YPd2Ga3 (P6/mmm), (10-10) surface | RPBE | ΔE_ads of undissociated CH4 at the RPBE level: -0.06 eV | DFT-RPBE energy of side-by-side CH4 dissociation products: 0.69 eV
CuI (F-43m) | a fit to the RPA's screening (on r2SCAN's bands) | inverse range of the dielectric screening: 1.24 Å⁻¹
(10-11) MgH2F4 surface (R-3) | r2SCAN+rVV10 | surface energy γ: 0.51 J/m2
Os(0001)-supported Os3Ir at 150 °C under a pressure of 100 Pa | Our DFT code (PBE) (remark: counted from water less hydrogen) | energy of oxygen in the adsorbed state: -0.11 eV
Cs2SnO2 (P-1) | r2SCAN+rVV10 | net magnetization: 0.00 Bohr magnetons per atom
NaLi4Cl5 (R-3m) | DD-RSH-CAM | calculated DD-RSH-CAM Eg(min. direct) − Eg(fundamental): 0.00 eV
(0001) ZnAlSbI surface (P-3m1) | DD-RSH-CAM, with the vacuum from r2SCAN+rVV10 | IP (DD-RSH-CAM): 4.41 eV | electron affinity (EA) from the DD-RSH-CAM hybrid functional: 2.97 eV
Sr3Pd2As2 (C2/m) | DFT (r2SCAN) | largest atomic magnetic moment: 0.03 Bohr magnetons | μ_0M_s: 0.04 T | magnitude of the spin polarization at the Fermi level: 27 %
AcAlO3 (Pm-3m) | DFT (r2SCAN) | net magnetization: 0.00 Bohr magnetons per atom
CuSbTe2 (P63mc) | r2SCAN+rVV10 | heat of formation: -0.06 eV per atom
GdBrCl2 (Cm) | r2SCAN+rVV10 | exfoliation energy (E_exf): 8.9 meV/Å²
RbGeI3 (P212121), H_i | r2SCAN+rVV10, against HSE06's band edges | acceptor level of interstitial hydrogen above the valence-band maximum: 0.58 eV | deepest defect level measured from the nearest band edge: 0.58 eV
Si: silicon with 3 B added and 4 Si removed, in charge state −2, structure 44e415 | Our DFT code (PBEsol) | net change in energy since the start: -2.66 eV
Sc3IrGa3Ge2 (P-62m) | DFT (r2SCAN) | heat of formation: -0.85 eV per atom
Hf2Ge (I4/mcm), (101) surface | DFT (r2SCAN) | surface energy γ: 2.12 J/m2
ThRh2 (P63/mmc) | DFT-PBE | heat of formation: -0.80 eV per atom
β-CdUO4 | hybrid DFT (HSE06) | calculated smallest valence-to-conduction band separation at the same k-point: 3.90 eV
(112) Li4BaNi surface (P4/nbm), no spin | DFT (r2SCAN) (remark: perhaps lowered by a distortion) | surface energy γ: 0.28 J/m2
Th2CoSi3 (Imm2) | r2SCAN+rVV10 | heat of formation: -0.76 eV per atom
1:1:1 F/I/OLi-terminated Ge(111) surface (ε = −2%) | VASP (HSE06) | ionization potential: 4.74 eV
(10-11) TlScO2 surface (R-3m) | HSE06, with the vacuum from r2SCAN | IP (HSE06): 5.00 eV | depth of the HSE06 conduction band minimum below the vacuum level: 3.54 eV
Sr2CuO4 (I4/mmm), neutral V_O, O-rich | DFT (r2SCAN) | energy of formation: -0.15 eV
10% CdTe-alloyed ZnTe:P (N_P = 10^16.67 cm⁻³, T_growth = 700 °C, anion share = 0.2) | Our DFT code (r2SCAN) | base-10 logarithm of the hole concentration per cm³: 17.12 | log10 of the solid solubility limit in atoms/cm³: 20.04 | supersaturation Δμ: -1.22 eV
20% InAs-alloyed GaAs grown at T = 900 °C and anion share 0.65 with doping levels of 10^16.8 cm⁻³ (Be) and 10^19.7 cm⁻³ (Se) | VASP (PBEsol with hybrid band edges) | acceptor energy level: 0.0191 eV | log₁₀ of the concentration of compensating charges in cm⁻³: 19.7 | supersaturation Δμ: 0.183 eV